DFT results

| Compound | Space group | Case | Theory | Calculated Eg [eV] |
|---|---|---|---|---|
| Y4Fe4InGa | C2/m | - | SOGGA11 | 0.00 |
| orthorhombic magnesium zinc sulfide MgZnS₂ | Pnma | (010) surface, 9.1 Å thick film | HSE06 hybrid DFT | 3.42 |
| rhombohedral AgRu intermetallic | R3̄m | (112̄0) surface, 9.5 Å thick film | DFT-LDA | 0.00 |
| CuSbS | Pnma | - | HISS | 0.95 |
| Ca3CuN2S | P4/mmm | - | HSE06 hybrid DFT | 0.00 |
| monoclinic hafnium zirconium vanadium sulfide HfZrVS₆ | Cm | 2D sheet, thickness of 2 layers | rVV10 | 0.00 |
| tetragonal Nb₂TiCN₂ | I4/mmm | - | HISS | 0.00 |
| orthorhombic Fe₅Sb₂As₂ | Imm2 | - | r²SCAN+rVV10 | 0.00 |
| orthorhombic yttrium platinum germanide YPt₂Ge | Pnma | (001) surface, 8.3 Å thick film | HSE06 hybrid DFT | 0.00 |
| TaSiC2 | Cm | (010) surface, 8.1 Å film | HSE06 hybrid DFT | 0.00 |
| rhombohedral zirconium niobium chromium carbide ZrNb₂CrC₄ | R3m | (112̄0) surface, 6.3 Å thick film | DFT (PBEsol) | 0.00 |
| rhombohedral Ti₃W₃Al₂ intermetallic | R32 | (101̄0) surface, 4.1 Å thick film | r2SCAN meta-GGA | 0.00 |